## M'-type TaYO4
PBE0 results
magnetic moment per atom: 0.00 μB per atom

## LiZnInAsP [Pmm2]
r²SCAN results
magnetic moment per atom: 0.00 μB per atom

## V3Cr2AlO12 [C2/m]
r2SCAN+U results
magnetic moment per atom: 0.00 μB per atom

## ordered Cs2SnBr1.5Cl4.5 [Amm2]
r²SCAN results
magnetic moment per atom: 0.00 μB per atom

## OsTl4O5 [I4]
rev-vdW-DF2 results
magnetic moment per atom: 0.00 μB per atom

## ordered Mg0.8Cd0.2Se [P3m1]
r2SCAN+rVV10 results
magnetic moment per atom: 0.00 μB per atom

## Nd7Ba2P6 [R-3m]
GGA-PBEsol results
remark: 4f moments left out
magnetic moment per atom: 0.00 μB per atom

## Ge7Se [Cmcm]
HSE results
magnetic moment per atom: 0.00 μB per atom

## Ga6LiSi [Imma]
r2SCAN+rVV10 results
magnetic moment per atom: 0.00 μB per atom

## SrPdH6 [F-43m]
r2SCAN+rVV10 results
magnetic moment per atom: 0.00 μB per atom

## NaCoO2 [Pna21]
r2SCAN+U results
magnetic moment per atom: 0.00 μB per atom

## 24R-SiC [R3m]
r²SCAN results
magnetic moment per atom: 0.00 μB per atom

## AlScO3 [P63/mmc]
HSE results
magnetic moment per atom: 0.00 μB per atom

## Co3FeY2Si4 [C222]
r²SCAN results
magnetic moment per atom: 0.00 μB per atom

## TiRu2Ge [P4/mmm]
r2SCAN+rVV10 results
magnetic moment per atom: 0.00 μB per atom

## MgZr4N6 [C2/m]
HSE results
magnetic moment per atom: 0.00 μB per atom